* SnHg2SiP4 (I-4, #82): r2SCAN meta-GGA modulus of elasticity in shear 37 GPa, Young's modulus E 96 GPa